We ran ωB97M-V/SMD//B3LYP-D4 on the aqueous reaction H2O + AlCl2(NH2)(H2O) → NH3 + AlCl2(OH)(H2O) (undissociated molecules at 1 mol/L in pure water, no explicit solvent) (remark: checked against only a few measurements) and found that its free energy of reaction ΔG_r (T = 25 °C) is 32.7 kJ mol⁻¹ and its E_el(products) − E_el(reactants) is 48.8 kJ mol⁻¹.

When the process HOCl + SiH2(GeH3)2 → HCl + SiH(OH)(GeH3)2 in the aqueous phase (solutes in molecular (undissociated) form, 1 M in pure water, implicit solvation only) is calculated with LC-ωPBE-D3(BJ)/SMD//B3LYP-D4 (remark: checked against only a few measurements), the free energy of reaction ΔG_r (T = 25 °C) is -321.2 kJ mol⁻¹.

When the process H2O2 + AlCl2(AsH2)(H2O) → H2O + AlCl2(OAsH2)(H2O) in the aqueous phase (solutes in molecular (undissociated) form, 1 M in pure water, implicit solvation only) is calculated with PBE0-D3(BJ)/SMD//B3LYP-D4 (remark: checked against only a few measurements), the free energy of reaction ΔG_r (T = 25 °C) is -374.9 kJ mol⁻¹.

When the process Br2 + AlCl2(NH2)(H2O) → NH2Br + AlBrCl2(H2O) in the aqueous phase (solutes in molecular (undissociated) form, 1 M in pure water, implicit solvation only) is calculated with ωB97M-V/C-PCM//B3LYP-D4 (remark: checked against only a few measurements), the free energy of reaction ΔG_r (T = 25 °C) is 62.5 kJ mol⁻¹.

When the step Si(OH)3(N(CH3)(SiH3)) + HF → SiH3(NHCH3) + SiF(OH)3 in aqueous medium (solutes in molecular (undissociated) form, 1 M in pure water, implicit solvation only) is calculated with LC-ωPBE-D3(BJ)/SMD//B3LYP-D4 (remark: checked against only a few measurements; the continuum hydrates HF too weakly), the free energy of reaction ΔG_r (T = 25 °C) is -74.0 kJ mol⁻¹.

We ran ωB97M-V/C-PCM//B3LYP-D4 on the aqueous reaction CH3C(O)OOH + SiF3(Si(GeH3)(SiH3)2) → CH3COOH + SiF3(OSi(GeH3)(SiH3)2) (undissociated molecules at 1 mol/L in pure water, no explicit solvent) (remark: checked against only a few measurements) and found that its free energy of reaction ΔG_r (T = 25 °C) is -502.6 kJ mol⁻¹.

When the step SiF3(N(CH3)2) + H2O → CH3(NHCH3) + SiF3(OH) in aqueous medium (solutes in molecular (undissociated) form, 1 M in pure water, implicit solvation only) is calculated with LC-ωPBE-D3(BJ)/SMD//B3LYP-D4 (remark: checked against only a few measurements), the free energy of reaction ΔG_r (T = 25 °C) is -43.3 kJ mol⁻¹.

When the aqueous reaction NH2OH + SiH(SiH3)(OSiH3)2 → Si(ONH2)(SiH3)(OSiH3)2 + H2 (undissociated molecules at 1 mol/L in pure water, no explicit solvent) is calculated with DLPNO-CCSD(T)/CBS//B3LYP-D4 plus ωB97M-V/SMD solvation (remark: checked against only a few measurements), the free energy of reaction ΔG_r (T = 25 °C) is -82.1 kJ mol⁻¹.